DFT results

With r2SCAN+rVV10 with HSE06 band edges, we obtain for the point defect Te_I in HfI4 in C2/c (site 8f at 0.17 0.12 0.37, in the growth that favours it most) a ΔEf(q = +1) with the Fermi energy at the VBM of 0.72 eV, a ΔEf(q = 0) with the Fermi energy at the VBM of 1.41 eV and a ΔEf(q = -1) with the Fermi energy at the VBM of 2.67 eV.
With PBE0, we obtain for Sr on Hf's site next to W on Hf's site in HfZrO4 in Pc (an ordered alloy) (remark: the host may rearrange around Sr_Hf–W_Hf(+3); the host may rearrange around Sr_Hf(+1)) a pair binding energy (isolated defects minus complex) for Sr_Hf^+1 + W_Hf^+2 ⇌ (Sr_Hf-W_Hf)^+3 of 0.20 eV.
Calculations on Cl_i migration in CdTe (zinc-blende, q=-1) with r2SCAN (remark: this method missed its lab check) yield a ΔEm for three-dimensional migration of 0.83 eV.
Calculations on the point defect Si_Al in Al4O7Sn in Pmn21 (site 4b at 0.12 0.17 0) with r2SCAN with HSE06 band edges yield a (+1/0) thermodynamic transition level above the valence band edge of 3.85 eV and a donor ionization energy (+1/0) of 0.82 eV.
Calculations on Sn10Y11(110) surface in I4/mmm (outermost layer 2 Sn, subsurface 2 Sn and YSn2) with r2SCAN yield a vacuum work function of 4.6 eV.
Calculations on the point defect V_Cu^0 in Cu2Mg3Sc2 in Cmmm (Cu-rich) with r2SCAN yield a formation energy E_f of 1.3 eV.
With r2SCAN+U, we obtain for Ca2MnO8Ta2(110) surface in C2/c (outermost layer CaO, subsurface O, from the bulk band edges) an IP of 3.9 eV.
Calculations on the point defect V_Ca in Ca2MgO3 in P-3m1 (in the growth that favours it most) with r2SCAN with HSE06 band edges yield a defect formation enthalpy with the Fermi energy at midgap of -0.18 eV.